Computed values

1. rock-salt HfN(001), 13.6 Å slab: PBE density of states within about 0.2 eV of the Fermi level 0.289 states/eV per atom
2. TiSi4C5 [R3m], neutral Si-on-Ti antisite, 40-atom cell, from the pure elements: MACE-MPA-0 (machine-learned potential) defect formation energy 0.1 eV
3. Ga3Al2P3As2 [R3m]: LDA lowest optical phonon at the zone centre (negative if imaginary) 53.11 cm⁻¹
4. hafnium zirconium arsenide (HfZrAs₄) [Pmn2₁, No. 31]: MACE-MPA-0 (machine-learned potential) (remark: without LO-TO splitting) top optical phonon 218 cm-1
5. chalcopyrite CuInSe₂, Pb-for-In substitution, 1/8 substitution: PBE substitution energy 0.9 eV
6. magnesium cadmium zinc oxide (MgCd₂Zn₃O₆) [R3, No. 146]: PW91 mean electron mass 0.15 m_e
7. SnSiO₄ [P321, No. 150]: PBEsol mean electron mass 0.49 m_e
8. B₃PAs₂ [Imm2, No. 44]: r2SCAN lattice constant a 3.323 Å, lattice constant b 9.969 Å, lattice constant c 4.702 Å
9. hexagonal Ag2O [P-3m1], (11-20) surface, 7.7 Å film: LDA density of states within about 0.2 eV of the Fermi level 0.834 states/eV per atom
10. Hf₃SeS₄Te, two-dimensional crystal: LDA computed band gap 0.8 eV
11. Ti-Ni-Al compound TiNiAl₄ [Amm2, No. 38]: MEAM (force field) (remark: without LO-TO splitting) top optical phonon 406 cm-1
12. Ga6P5As [Pm], Pb substituting for Ga (site 3 of 6), 1 in 12: PBE (remark: doubtful) computed widest gap near the Fermi level 0.352 eV
13. BaNCSCl(010) [P2₁/m, No. 11], 6.9 Å slab: PBE electron affinity 1.6 eV
14. Sn₃Ge₃N₈ [Imm2, No. 44], Ga-for-Ge substitution (4-fold site), 1/6 substitution: PET-OMAD-S (machine-learned potential) substitution energy -0.1 eV
15. Ba-Pt-Zn-Ga compound BaPtZnGa [R3m, No. 160]: PET-MAD-S 1.6 (machine-learned potential) volume 24 Å³/atom
16. tantalum tungsten carbide (Ta₄WC₅) [Immm, No. 71]: PBEsol lattice constant a 3.127 Å, lattice constant b 4.417 Å, lattice constant c 15.65 Å, density 14.86 g/cm³, mean distance to the nearest neighbour 2.205 Å, mean distance from Ta to its 6 nearest neighbours 2.214 Å
17. rhombohedral CsGeBr₃, In-for-Ge substitution, 1/7 substitution: SCAN (remark: doubtful: it includes the strain energy of another functional's geometry) substitution energy -0.3 eV
18. In2GaAsSb2 [P3m1], (11-20) surface, 4.4 Å film: PBEsol ionization energy 4.9 eV
19. Y₂C electride(112̄0), 7.2 Å slab: LDA density of states within about 0.2 eV of the Fermi level 0.928 states/eV per atom
20. Bi, (112̄0) surface slab, thickness of about 12 Å, with substitution of the outermost Bi by Sn: PBE work function 4.0 eV
21. rhodium phosphide (Rh₂P) [Fm3̄m, No. 225], (111) surface, 19.0 Å slab: PBE (remark: doubtful: it includes the strain energy of another functional's geometry) surface energy 1.5 J/m2
22. Ga3AsBi2 [Imm2]: PBEsol (remark: doubtful) density of states within about 0.2 eV of the Fermi level 0.061 states/eV per atom
23. La₃Te₂S [I4/mmm, No. 139]: r2SCAN+D3(BJ)-ATM elastic constant C33 122.2 GPa, elastic constant C44 17.52 GPa, highest zone-centre vibration of the computed cell 290.8 cm⁻¹, Poisson's ratio (Hill average) 0.295, longitudinal speed of sound in a polycrystal 4.059 km/s, transverse speed of sound in a polycrystal 2.188 km/s
24. LaNi2Ge2 [I4/mmm], (100) surface, 6.2 Å film: r2SCAN (remark: doubtful) density of states within about 0.2 eV of the Fermi level 0.647 states/eV per atom